| Compound | Case | Functional | Remark | C_Q (e²qQ/h) of ¹⁷O [MHz] |
|---|---|---|---|---|
| am-InGaZnO4 | O atom (bonded to 2 Ga and 2 Zn; to 3 Ga and 1 Zn without the defect; 1.83 Å from the defect) at an O vacancy (charge +2; the missing O was bonded to 2 Ga and 1 Zn; nearest metals Zn at 1.6 Å, Ga at 2.3 Å, Ga at 2.3 Å, Ga at 2.6 Å and Ga at 3.2 Å) | HSE06 on r2SCAN geometries | such values missed their lab check; a learned potential made the glass | -1.09 |